* Cu6FeGeS8 (No. 216): PET-OMat-S (machine-learned potential) mean atomic volume 18 A^3/atom
* BaPbTi2O6 (No. 123): DFT-LDA calculated lowest direct bandgap 1.895 eV